DFT results

Cu (copper) (Fm$\bar{3}$m), decohesion at a (111) layer of manganese atoms substituting for copper, 1 Mn per 3 primitive in-plane unit cells (planar density 6.03 × 10¹⁴ cm⁻²), electrically neutral cell, fracture plane between layers initially 2.06 Å apart by r2SCAN+rVV10 on r2SCAN geometries (remark: the same calculation in r2SCAN missed its lab check) → segregation energy per Mn atom from the bulk to the relaxed fracture surface (negative for an embrittler) -0.13 eV, relaxed (W$_{sep}$ − W$_{sep}$,pure)/W$_{sep}$,pure -3.5 %